{"compound": "double perovskite Sr₂AlTaO₆", "system": "Na-for-Sr substitution", "method": "the study of a defect in DD-RSH-CAM (with r2SCAN's lattice and size correction)", "DD-RSH-CAM donor ionization energy [eV]": 5.47, "DD-RSH-CAM acceptor transition level of the defect relative to the valence band maximum [eV]": 1.22, "deepest defect level from the nearest band edge (DD-RSH-CAM) [eV]": 1.22}
{"compound": "CaLaAgHgO₄", "space_group": "P2/m", "system": "Na-for-Ca substitution", "method": "the study of a defect in DD-RSH-CAM (with r2SCAN's lattice and size correction)", "DD-RSH-CAM donor ionization energy [eV]": 4.40, "DD-RSH-CAM acceptor transition level of the defect relative to the valence band maximum [eV]": 1.46, "deepest defect level from the nearest band edge (DD-RSH-CAM) [eV]": 1.46}
{"compound": "Sr₂TiGeO₆", "space_group": "Fm3̄m", "system": "Na-for-Sr substitution", "method": "the study of a defect in DD-RSH-CAM (with r2SCAN's lattice and size correction)", "DD-RSH-CAM donor ionization energy [eV]": 4.44, "DD-RSH-CAM acceptor transition level of the defect relative to the valence band maximum [eV]": 1.18, "deepest defect level from the nearest band edge (DD-RSH-CAM) [eV]": 1.18}
{"compound": "Li₃CuS₂", "space_group": "I4̄2d", "system": "Ni-for-Cu substitution", "method": "the study of a defect in DD-RSH-CAM (in r2SCAN's lattice)", "DD-RSH-CAM donor ionization energy [eV]": 1.88, "deepest defect level from the nearest band edge (DD-RSH-CAM) [eV]": 1.88}
{"compound": "w-BN", "space_group": "P6₃mc", "system": "H interstitial", "method": "the study of a defect in DD-RSH-CAM (with r2SCAN's lattice and size correction)", "DD-RSH-CAM donor ionization energy [eV]": 3.17, "DD-RSH-CAM acceptor transition level of the defect relative to the valence band maximum [eV]": 4.21, "deepest defect level from the nearest band edge (DD-RSH-CAM) [eV]": 3.17, "DD-RSH-CAM formation energy of H_i⁺ at the VBM referenced to H₂ gas [eV]": 1.67}
{"compound": "(COS)(CO2)7", "space_group": "P1", "system": "N on O's site", "method": "the study of a defect in DD-RSH-CAM (with r2SCAN+rVV10's lattice and size correction)", "DD-RSH-CAM donor ionization energy [eV]": 6.73, "DD-RSH-CAM acceptor transition level of the defect relative to the valence band maximum [eV]": 5.07, "deepest defect level from the nearest band edge (DD-RSH-CAM) [eV]": 4.94}
{"compound": "ordered Mg₀.₅Cd₀.₅S", "space_group": "Pna2₁", "system": "Cl-for-S substitution", "method": "the study of a defect in DD-RSH-CAM (with r2SCAN+rVV10's lattice and size correction)", "DD-RSH-CAM donor ionization energy [eV]": 0.34, "DD-RSH-CAM acceptor transition level of the defect relative to the valence band maximum [eV]": 3.83, "deepest defect level from the nearest band edge (DD-RSH-CAM) [eV]": 0.34}
{"compound": "ordered In₀.₅Ga₁.₅O₃", "space_group": "P1̄", "system": "H interstitial", "method": "a hydrogen-like model (on r2SCAN's band mass)", "remark": "a hydrogen-like estimate", "DD-RSH-CAM donor ionization energy [eV]": 0.03, "deepest defect level from the nearest band edge (DD-RSH-CAM) [eV]": 0.03}
{"compound": "monoclinic LaTaO₄", "system": "O vacancy", "method": "the study of a defect in DD-RSH-CAM (with r2SCAN's lattice and size correction)", "DD-RSH-CAM donor ionization energy [eV]": 1.26, "deepest defect level from the nearest band edge (DD-RSH-CAM) [eV]": 1.52}
{"compound": "Ba₃PtZrS₆", "space_group": "Cc", "system": "K-for-Ba substitution", "method": "the study of a defect in DD-RSH-CAM (in r2SCAN's lattice)", "DD-RSH-CAM donor ionization energy [eV]": 2.12, "DD-RSH-CAM acceptor transition level of the defect relative to the valence band maximum [eV]": 0.97, "deepest defect level from the nearest band edge (DD-RSH-CAM) [eV]": 0.97}
{"compound": "NH₄Cd₂F₅", "space_group": "Pnma", "system": "F vacancy", "method": "the study of a defect in DD-RSH-CAM (with r2SCAN's lattice and size correction)", "DD-RSH-CAM donor ionization energy [eV]": 1.38, "DD-RSH-CAM acceptor transition level of the defect relative to the valence band maximum [eV]": 8.03, "deepest defect level from the nearest band edge (DD-RSH-CAM) [eV]": 1.38}
{"compound": "LiAl₃As₂Se₂", "space_group": "P4̄m2", "system": "Ge-for-As substitution", "method": "the study of a defect in DD-RSH-CAM (with r2SCAN+rVV10's lattice and size correction)", "DD-RSH-CAM donor ionization energy [eV]": 2.76, "DD-RSH-CAM acceptor transition level of the defect relative to the valence band maximum [eV]": 1.06, "deepest defect level from the nearest band edge (DD-RSH-CAM) [eV]": 1.06}
{"compound": "YAgO₂", "space_group": "R3̄m", "system": "Sr-for-Y substitution", "method": "the study of a defect in DD-RSH-CAM (with r2SCAN's lattice and size correction)", "DD-RSH-CAM donor ionization energy [eV]": 4.34, "DD-RSH-CAM acceptor transition level of the defect relative to the valence band maximum [eV]": 0.70, "deepest defect level from the nearest band edge (DD-RSH-CAM) [eV]": 0.70}
{"compound": "Zn₂Si₃O₈", "space_group": "P4₃32", "system": "La-for-Zn substitution", "method": "the study of a defect in DD-RSH-CAM (on r2SCAN's structures)", "DD-RSH-CAM donor ionization energy [eV]": 0.73, "deepest defect level from the nearest band edge (DD-RSH-CAM) [eV]": 0.73}
{"compound": "ZrOSe", "space_group": "P213", "system": "N on O's site", "method": "the study of a defect in DD-RSH-CAM (with r2SCAN's lattice and size correction)", "DD-RSH-CAM donor ionization energy [eV]": 2.46, "DD-RSH-CAM acceptor transition level of the defect relative to the valence band maximum [eV]": 0.66, "deepest defect level from the nearest band edge (DD-RSH-CAM) [eV]": 0.66}
{"compound": "Cs2Ag2SnTe2S2", "space_group": "C2/c", "system": "S vacancy", "method": "the study of a defect in DD-RSH-CAM (with r2SCAN+rVV10's lattice and size correction)", "DD-RSH-CAM donor ionization energy [eV]": 2.27, "energy distance from the anion vacancy's deepest charge transition level to the closer band edge with the DD-RSH-CAM hybrid functional [eV]": 0.69}
{"compound": "ordered Hf₀.₅Zr₀.₅O₂", "space_group": "P4̄m2", "system": "O vacancy", "method": "the study of a defect in DD-RSH-CAM (with r2SCAN's lattice and size correction)", "DD-RSH-CAM donor ionization energy [eV]": 1.68}
{"compound": "Mg₃Se₂S", "space_group": "P3̄m1", "system": "Li-for-Mg substitution", "method": "the study of a defect in DD-RSH-CAM (in r2SCAN+rVV10's lattice)", "DD-RSH-CAM donor ionization energy [eV]": 2.77, "DD-RSH-CAM acceptor transition level of the defect relative to the valence band maximum [eV]": 0.51, "deepest defect level from the nearest band edge (DD-RSH-CAM) [eV]": 0.51}
{"compound": "wurtzite SiC", "system": "H interstitial", "method": "the study of a defect in DD-RSH-CAM (with r2SCAN+rVV10's lattice and size correction)", "DD-RSH-CAM donor ionization energy [eV]": 1.55, "DD-RSH-CAM acceptor transition level of the defect relative to the valence band maximum [eV]": 1.88, "deepest defect level from the nearest band edge (DD-RSH-CAM) [eV]": 1.55, "DD-RSH-CAM formation energy of H_i⁺ at the VBM referenced to H₂ gas [eV]": 1.31}
{"compound": "Al₁₆P₈I₁₃Br₁₁", "space_group": "P1", "system": "Te-for-I substitution", "method": "the study of a defect in DD-RSH-CAM (with r2SCAN's lattice and size correction)", "DD-RSH-CAM donor ionization energy [eV]": 2.99, "DD-RSH-CAM acceptor transition level of the defect relative to the valence band maximum [eV]": 1.50, "deepest defect level from the nearest band edge (DD-RSH-CAM) [eV]": 1.50}
{"compound": "AgAlTe₂", "space_group": "I4̄2d", "system": "H interstitial", "method": "the study of a defect in DD-RSH-CAM (with r2SCAN's lattice and size correction)", "DD-RSH-CAM donor ionization energy [eV]": 1.36, "DD-RSH-CAM acceptor transition level of the defect relative to the valence band maximum [eV]": 1.17, "deepest defect level from the nearest band edge (DD-RSH-CAM) [eV]": 1.17, "DD-RSH-CAM formation energy of H_i⁺ at the VBM referenced to H₂ gas [eV]": 0.88}
{"compound": "LiBaAgSnS₄", "space_group": "I4̄", "system": "S vacancy", "method": "the study of a defect in DD-RSH-CAM (with r2SCAN+rVV10's lattice and size correction)", "DD-RSH-CAM donor ionization energy [eV]": 2.46, "energy distance from the anion vacancy's deepest charge transition level to the closer band edge with the DD-RSH-CAM hybrid functional [eV]": 0.84}
{"compound": "BaSi₃O₇", "space_group": "P2₁", "system": "H interstitial", "method": "the study of a defect in DD-RSH-CAM (with r2SCAN's lattice and size correction)", "DD-RSH-CAM donor ionization energy [eV]": 2.73, "DD-RSH-CAM acceptor transition level of the defect relative to the valence band maximum [eV]": 6.77, "deepest defect level from the nearest band edge (DD-RSH-CAM) [eV]": 2.73, "DD-RSH-CAM formation energy of H_i⁺ at the VBM referenced to H₂ gas [eV]": -4.82}
{"compound": "Be2SeS", "space_group": "I-42d", "system": "P on S's site", "method": "the study of a defect in DD-RSH-CAM (with r2SCAN's lattice and size correction)", "DD-RSH-CAM donor ionization energy [eV]": 3.66, "DD-RSH-CAM acceptor transition level of the defect relative to the valence band maximum [eV]": 1.36, "deepest defect level from the nearest band edge (DD-RSH-CAM) [eV]": 1.36}